Task: estimate the r²SCAN result for a (001)-oriented NbMoSi4 surface (P4/mmm).
Answer: surface energy 2.21 J/m²

Q: What does r²SCAN give for a (151)-oriented Ta5W2Mo2B2 surface (Cmmm)?
A: The surface energy is 3.44 J/m².

Q: What does r2SCAN+rVV10 give for a (010)-oriented KNaAuSb surface (Pmmn)?
A: The surface energy is 0.31 J/m².

Task: estimate the r²SCAN result for the (100) surface of Sr4Ta3VO12 (Im-3m).
Answer: surface energy 1.28 J/m²

Q: What does r2SCAN+rVV10 give for a (102)-oriented AgGaSi2P4 surface (I-4) (remark: may be polar)?
A: The surface energy is 0.99 J/m².

Q: What does r²SCAN give for a (100)-oriented Ge3P4 surface (I-42m)?
A: The surface energy is 0.67 J/m².

Task: estimate the r²SCAN result for a (010)-oriented LiAl2Ti2NbO10 surface (Amm2).
Answer: surface energy 1.12 J/m²

Q: What does r²SCAN give for a (010)-oriented boron oxyfluoride surface (Pnma)?
A: The surface energy is 0.10 J/m².

Q: What does GGA-PBEsol give for the (211) surface of Ni3ZnAlGe5 (Immm) (no spin)?
A: The surface energy is 1.02 J/m².

Q: What does r2SCAN+rVV10 give for a (11-20)-oriented Ga3AsSe3 surface (R3m)?
A: The surface energy is 0.80 J/m².

Q: What does r²SCAN give for the (100) surface of Sr2Hf3O8 (C2/m)?
A: The surface energy is 0.83 J/m².

Q: What does r²SCAN give for a (10-11)-oriented Sc4Hf2Tc3Al3 surface (P-3m1)?
A: The surface energy is 1.91 J/m².

Task: estimate the r²SCAN result for a (001)-oriented sodium zinc antimonide surface (P4/nmm).
Answer: surface energy 0.22 J/m²

Task: estimate the r²SCAN result for a (112)-oriented MnAlSi surface (P4/nmm).
Answer: surface energy 1.68 J/m²

Q: What does r2SCAN+rVV10 give for a (10-17)-oriented Ba12CoHf10TaO36 surface (R3m) (no spin)?
A: The surface energy is 1.45 J/m².

Q: What does r2SCAN+rVV10 give for a (1-11)-oriented LiMoOBrF4 surface (P1)?
A: The surface energy is 0.24 J/m².